## fluorinated TiO2 anatase (101), 5.2 terminal and 5.2 bridging F atoms per nm², etch step *TiF + HCl(g) → *TiF-Cl + H (on 1 O), where Cl is shared with Ti (HCl splitting its H-Cl bond), at a site with one Ti that starts bonded to O at 1.86, O at 1.93, O at 1.93, O at 1.96, O at 2.00 and F at 1.98 Å, 1.16 nm² cell
r2SCAN+rVV10 results
remark: charges from the smooth valence density
total QTAIM charge of the gas-derived atoms at the transition state: -0.01 e
total Bader charge of the gas-derived atoms in the adsorbed product state: 0.17 e

## fluorine substituting for oxygen in amorphous InGaZnO4 generated with a cooling rate of 270 K/ps, in place of an O atom that was bonded to two Zn (1.87, 1.98 Å) and two In (2.08, 2.22 Å)
r²SCAN results
remark: a learned potential made the glass; not checked against measurements; one site in one model
energy of the oxygen vacancy filling reaction with half a molecule of F2 (defect charge 0 unfilled and +1 filled, Fermi level at the conduction band minimum, negative if favoured): -5.29 eV
energy of the oxygen vacancy filling reaction with half a molecule of F2 (defect charge +2 unfilled and +1 filled, Fermi level at the conduction band minimum, negative if favoured): -5.46 eV

## fluorinated monoclinic ZrO2(-111) surface at a F coverage of 18.0 nm⁻², reaction Zr(OH)* + 3 F* → Zr vacancy + ZrF3(OH)(g) at a top Zr atom (originally bonded to 6 F; already out on the surface, 6.4 Å from its lattice site), rebuilt surface geometry, in-plane cell area 1.33 nm²
rev-vdW-DF2//r2SCAN+rVV10 results
remark: not checked against measurements; includes a rearrangement of the surface; the surface has many rebuilt forms, and lower ones may exist; the surface is metastable, as it has a lower form
E_des(etch product): 1.88 eV

## octafluorocyclobutane adsorbed on Si(111), with one CH3 on each top Si atom, associative (non-dissociative) adsorption at 0.87 nm⁻²
r2SCAN+rVV10 results
remark: not checked against measurements
adsorption energy (negative if bound): -0.30 eV

## BP (F-43m) with Sn on 1.56% of the B sites (6.7×10²⁰ cm⁻³), periodic array of neutral dopants, at the undoped r2SCAN lattice, no spin-orbit coupling
r²SCAN results
remark: not checked against measurements
scattering potential of the dopant for conduction electrons (product of cell volume and r.m.s. matrix element, wave vector change 0.69 Å⁻¹, 0.04 eV from the band edge): 5 eV Å³

## adsorbed CH3NH2 → adsorbed CH3NH + adsorbed H on η2-CuAl(001) with Al/Cu termination, lattice axes labelled so that b < c < a
optB88-vdW//rev-vdW-DF2 results
remark: the same calculation in rev-vdW-DF2 missed its lab check
intrinsic activation energy of the surface step, from the adsorbed reactant: 0.92 eV
transition-state level on the energy profile, with the gas-phase reactant as zero: -0.46 eV

## Ir(111)/Ru(0001) (coherent interface, interfacial solute: Al), one solute atom per 0.77 nm², with Ru strained 0.5% and 0.5% to fit a 1:1 surface-cell match at 0° rotation
r²SCAN results
remark: this method missed its lab check; an idealized interface, with no sites tried inside the Ru; the conductor would break within itself first
change in Griffith work of interfacial separation per solute atom (Rice-Wang, negative if embrittling), solute on the iridium fracture surface: -0.41 eV
Δ(2γ_int), solute on the Ir fracture surface: -0.09 J m-2

## α-cristobalite SiO2(101) surface with 4.9 single silanol groups/nm², reaction O-H* + BCl3 + NH3 → O-BCl2* + NH3·HCl (first ligand exchange), 1.63 nm² surface cell
HSE06-D3(BJ)//r2SCAN+rVV10 results
remark: the saddle covers only a later part of the step
calculated electronic gap of the thin slab model with its surface states in the TS structure: 5.92 eV

## COOH on Cp-precovered Mo(321) (2.4 Cp/nm²), 1.67 nm² surface supercell
optB88-vdW//rev-vdW-DF2 results
remark: the same calculation in rev-vdW-DF2 missed its lab check on clean surfaces; the layer has a lower arrangement that the search missed; the clean surface's cell may differ in width
shift in adsorption energy vs. the clean surface (positive if weaker): 0.30 eV

## AbC CbA-stacked ZrSSe/ZrSe2 heterobilayer with ZrSSe on top, ordered S-Zr-Se from the bottom, sites labeled bottom to top, uppercase for anions and lowercase for cations, strained to the same lattice parameter
rev-vdW-DF2 results
remark: not checked against measurements
potential step ΔV (upper minus lower vacuum): -86.2 mV

## amorphous indium gallium zinc oxide with an atomic ratio of In:Ga:Zn = 10:1:1, O atom (bonded to 3 In and 1 Zn at 2.09 to 2.27 Å), non-defective cell, melt-quench realization 7
r2SCAN with semicore states results
remark: such values missed their lab check; a learned potential made the glass
oxygen-17 quadrupolar coupling C_Q: -3.17 MHz

## NO adsorbed on bare Pd(111), coverage 0.95 per nm², intact
RPBE results
min. d(N–Pd), adsorbate N to surface Pd: 2.04 Å

## amorphous indium gallium zinc oxide with an atomic ratio of In:Ga:Zn = 2:1:3, Zn atom (bonded to 4 O at 1.95 to 2.02 Å), non-defective cell, melt-quench realization 5
LAK on r2SCAN geometries results
remark: such values missed their lab check; a learned potential made the glass
QCC C_Q for Zn-67: 19.9 MHz

## amorphous indium gallium zinc oxide with an atomic ratio of In:Ga:Zn = 1:3:2, Zn atom (bonded to 4 O; 2.67 Å from the defect) at interstitial H (charge +1; as a hydroxyl; nearest metals Ga at 2.4 Å, In at 2.5 Å, In at 2.5 Å, Zn at 2.7 Å and Ga at 2.9 Å)
HSE06 on r2SCAN geometries results
remark: such values missed their lab check; a learned potential made the glass
QCC C_Q for Zn-67: 20.5 MHz

## the reaction SiH4* + I* → SiH3* + HI* on Mo/Si-terminated tetragonal MoSi2(110)
harmonic transition-state theory on r2SCAN+rVV10//rev-vdW-DF2 results
remark: the same calculation in rev-vdW-DF2 missed its lab check on barriers
base-10 logarithm of the per-site forward rate constant in s⁻¹ at 200 °C and unit coverages: -5.8
base-10 logarithm of the per-site forward rate constant in s⁻¹ at 300 °C and unit coverages: -2.6
base-10 logarithm of the per-site forward rate constant in s⁻¹ at 400 °C and unit coverages: -0.3
log10 of the reverse rate coefficient in s⁻¹ per surface site at 300 °C, for unit coverages of the reacting species: 8.9

## rhombohedral Bi2Se3 (R-3m), Sb on Bi's site, with the pure elements as reservoirs
HSE06 results
remark: not checked against measurements
ΔH_f (E_F = E_VBM + E_g/2): 0.34 eV
equilibrium charge state for a mid-gap Fermi level: 0.00 e
formation energy at the VBM for charge state 0: 0.34 eV

## non-crystalline GeS2, reaction S-S + HCl → S-Cl + H-S of one molecule with one S-S bond, at one 2.06 Å bond picked for a low transition state, with the attacked S bonded to 1 S and 1 Ge, and the leaving S to 2 S at an angle of 107° to the bond
transition-state theory on r2SCAN+rVV10 results
remark: not checked against measurements; a learned potential made the glass; the highest of 3 saddles; a higher saddle may lie on the way; no tunnelling or back reaction
base-10 logarithm of the ZPE-inclusive rate prefactor in s⁻¹ at 900 °C: 12.0

## Ti(0001) with its terrace covered by 3.4 I per nm², etch step *TiI2 + *I → TiI3(g) (the Ti is an adatom, and takes I from the terrace), surface unit cell of 1.19 nm²
r2SCAN+rVV10 results
remark: r2SCAN+rVV10's magnetism here may be an artefact; the saddle may be that of another motion
Ti-I separation at the saddle point (bond formed in the reaction): 2.90 Å
Ti–I distance at the saddle point, shorter of two bonds broken by the reaction: 4.05 Å
Ti-I distance at the transition state, a bond that the reaction breaks, longer of two: 4.05 Å
lower bound for the TS imaginary mode (magnitude): 20 cm-1

## amorphous Si3N4 at surface coverages of 4.3 nm⁻² for NH2 and 4.3 nm⁻² for NH, band of the N-H stretch of NH bonded to two Si (one mode per cell) at the reacting site before the step N-H* + SiMe3(NMe2) → N-SiMe3* + HNMe2, 1.2 nm² supercell
PBEsol results
remark: not checked against measurements; one small patch, and a learned potential made the glass; rough, from few k-points
IR band intensity per simulation cell (sum over both field directions parallel to the surface): 0.3 km/mol

## substrate-free film of 10 cation planes cut parallel to (110) from a halite-type ZnO crystal (Fm-3m), 2×2 supercell, 3 H2O adsorbed on each surface per 51 Å² cell
r2SCAN+rVV10 results
remark: the same calculation in HSE06 missed its lab check; sensitive to the arrangement of H; the k-mesh can miss a band edge
ionisation energy I from bulk E_v (mean of top and bottom faces): 4.51 eV

## SiO2 on Si0.75Ge0.25(110) biaxially strained to the Si lattice constant, O atom (bonded to 2 Si at 1.61 to 1.62 Å with an angle of 131°; 2.6 Å from the defect's centre; 5.3 Å into the amorphous SiO2 from the interface) at an O dangling bond (backed by one Si) with F in place of the O (charge 0; 5.8 Å into the amorphous SiO2 from the interface) in a stack
r2SCAN ΔSCF on HSE06 geometries results
remark: atoms' shifts narrowly missed their lab check; one small model of the interface
ΔBE (O 1s, same atom, with defect minus without): 0.27 eV

## gas-phase dissociative electron attachment e⁻ + Sc(NH2)(NEtMe)2 → Sc(NH2)(NEtMe)⁻ + NEtMe
PBE0-D3(BJ)//ωB97X-D3(BJ) results
remark: not checked against measurements
reaction threshold energy from thermochemistry at 0 K: 3.07 eV

## the reaction Ti(CH3)2Cp2* → Ti(CH3)2(Cp)* + (Cp)* on Si-terminated C54-TiSi2(111) precovered with 7.7 CH3 per nm², 1.82 nm² cell
r2SCAN+rVV10//rev-vdW-DF2 results
remark: the same calculation in rev-vdW-DF2 missed its lab check on clean surfaces' barriers; the surface itself rearranges; only an estimate, as no saddle converged
intrinsic activation energy of the surface step, from the adsorbed reactant: 2.69 eV
transition-state level on the energy profile, with the gas-phase reactant as zero: 2.06 eV

## H/RhAl(110) (Al/Rh termination, F precoverage 11.9 nm⁻²), 1.01 nm² surface supercell
rev-vdW-DF2 results
remark: the surface itself rearranges; an adsorbed state may be short-lived; the layer has a lower arrangement that the search missed; may include a further rebuilding of the surface
net atoms-in-molecules (AIM) charge of the adsorbate: -0.24 e
adsorption-induced work function shift Δφ: 0.13 eV
top harmonic vibrational frequency of the adsorbed species: 1171 cm-1